DFT results

| crystal | symmetry | system | method | remark | result |
|---|---|---|---|---|---|
| hexagonal In3Co | P6_3/mmc | - | GGA-PBE | doubtful: it includes the strain energy of another functional's geometry | enthalpy of formation 0.30 eV/atom |
| orthorhombic RhRu2 | Cmcm | - | WC | - | electronic DOS in a window of about ±0.2 eV centered on the Fermi energy 0.841 states/eV per atom |
| monoclinic NbVO5 | Pm | biaxially strained by +1.6% in the (001) plane | GGA-PBEsol | - | maximum first-shell bond length around niobium 2.101 Å; (001) out-of-plane strain -0.350 % |
| trigonal MoWSe2Te2 | P3m1 | biaxially strained by -1.5% in the (0001) plane, cell otherwise fixed | GW (G0W0@PBE) | - | calculated lowest direct band-gap energy E_dir 1.613 eV |
| trigonal ordered Sn0.5Si0.5C | P3m1 | same cell size and shape as PbSiC2 | GW (G0W0@PBE) | - | calculated bandgap 1.63 eV |
| tetragonal Sn2InCuP4 | I-4 | uniaxially strained by +2.4% along [001] | GGA-PBEsol | doubtful: the gap is so narrow that the bands may be crossed or inverted | calculated lowest direct band-gap energy E_dir 0.084 eV |
| orthorhombic CdBaSi2 | Amm2 | - | SevenNet-0 (machine-learned potential) | doubtful: it relaxed to a cell whose proportions differ from the given one's by over 8% | enthalpy of formation -0.20 eV/atom |
| wurtzite BN | - | uniaxially strained by +2% along [0001] | non-SCC DFTB (tight binding) | - | energy relative to the unstrained structure 5.039 meV/atom; uniaxial stress σ (positive in tension) 12.09 GPa |
| SnGeSi6 | P-42m | - | GGA-PBE | - | atomic volume 22.5 Å³/atom |
| orthorhombic Zr3CN2 | Immm | uniaxially strained by -1% along [001] | GGA-PBEsol | - | electronic DOS in a window of about ±0.2 eV centered on the Fermi energy 0.283 states/eV per atom; energy relative to the unstrained structure 1.683 meV/atom; uniaxial stress σ (positive in tension) -4.249 GPa |
| WHf2VO8 | Pm | on the lattice of WTi2VO8 | HSE | - | maximum atom-resolved spin moment 1.395 μB |
| orthorhombic ordered Sn0.25Si0.75O2 | Cmmm | Cmm2 ordering | GGA-PBEsol | - | ΔE relative to the Cmmm configuration -0.001 meV/atom |
| monoclinic SnGe5Se6 | Pm | biaxially strained by +1% in the (001) plane, cell otherwise fixed | r²SCAN | - | calculated bandgap 0.18 eV |
| orthorhombic ordered Hf0.8Ti0.2C | Immm | - | GGA-PBEsol | - | electronic DOS in a window of about ±0.2 eV centered on the Fermi energy 0.143 states/eV per atom |
| trigonal AlInBN3 | P3m1 | - | GGA-PBEsol | doubtful | mh* (harmonic average over directions) 0.540 m_e |
| trigonal ordered Ga0.5Al0.5N | P3m1 | ordered, space group P3m1, 17% unlike pairs | MACE-MPA-0 (machine-learned potential) | - | atomic volume 11.2 Å³/atom |
| hexagonal VC | P-6m2 | biaxially strained by -2% in the (0001) plane | GGA-PBEsol | - | minimum optical phonon frequency ω_min at the Γ point (imaginary modes negative) 511.0 cm-1 |
| rhombohedral GaInS3 | R32 | - | GGA-PBEsol | - | modulus of rigidity (Hill average) 28.01 GPa; Hill-averaged Young's modulus 75.84 GPa; elastic modulus C11 138.3 GPa; elastic modulus C12 79.07 GPa; elastic modulus C13 53.98 GPa |
| trigonal InAl2N3 | P-3m1 | - | HSE | - | calculated lowest direct band-gap energy E_dir 3.922 eV |
| rhombohedral TiW4 | R-3m | - | PET-OMat-S (machine-learned potential) | - | incompressibility 252 GPa |
| trigonal Sn3ZrS4Se4 | P3m1 | biaxially strained by -1.2% in the (0001) plane | LAK | - | electron effective mass 0.50 m_e |
| tetragonal TiScLu2O6 | I4/m | - | MACE-MPA-0 (machine-learned potential) | without LO-TO splitting | highest phonon wavenumber at q = 0 (without LO–TO splitting) 749 cm-1 |
| orthorhombic ZrSrO3 | Imma | - | MS2 | doubtful: it includes the strain energy of another functional's geometry | total-energy difference E − E_Pm-3m -41.48 meV/atom |
| monoclinic ordered AlP0.5Sb0.5 | Cm | - | DFT-LDA | - | enthalpy of formation -0.05 eV/atom |